With r²SCAN+rVV10, we obtain for the interface between V(110) and NiSi(011) a spacing of 1.77 Å. With r²SCAN+rVV10, we obtain for the interface between Ag(001) and Ti-terminated Ti2AlC(0001) a work of separation of 3.10 J/m², a work of adhesion (at most twice the metal's surface energy) of 2.59 J/m², a contact angle of 0 degrees and a spacing of 2.30 Å. Calculations on a tetragonal InGaP2(112) [zincblende (110)]/tetragonal AlGaAs2(100) [zincblende (110)] heterostructure, coincidence cell 3 with r²SCAN+rVV10 (remark: not checked against measurements) yield a valence offset (film less substrate) of -0.09 eV and a conduction offset (film less substrate) of -0.08 eV. Calculations on LaCu2 on α-Ga2O3(0001) with r²SCAN with HSE06 band edges (remark: this method failed its lab check) yield an electron barrier of -0.04 eV and a hole barrier of 4.66 eV. Calculations on interfacial Cl_i in Si0.75Ge0.25/Si(110) (areal density 1.19 × 10¹⁴ cm⁻²) with r2SCAN meta-GGA (remark: the alloy is an ordered stand-in) yield an energy relative to the main interface site (as an interstitial, in the interior of Si) of 0.10 eV, an energy relative to the main interface site (as an interstitial, in the interface) of 0.00 eV and an energy relative to the main interface site (as an interstitial, in the interior of Si0.75Ge0.25) of 0.02 eV. Calculations on LaIn0.75Y0.25O3/PbHf0.75Ti0.25O3 on PbHf0.75Ti0.25O3(001) with a dielectric-dependent hybrid + spin-orbit coupling yield a hole barrier from the first layer into the second of -0.670 eV, a calculated first layer's gap of 5.443 eV and a calculated second layer's gap of 3.374 eV. Calculations on a-Ga0.9Ta0.1O1.6 on Ge with dielectric-dependent PBE0 (remark: a learned potential made the glass; this method failed its lab check) yield a calculated insulator gap of 4.998 eV. Calculations on fcc Al(111) on top of rock-salt CdO(100) with r²SCAN+rVV10 with HSE06 band edges (remark: this method failed a lab check: a barrier's change between two metals on one substrate) yield an electron barrier of -1.53 eV and a hole barrier of 2.41 eV.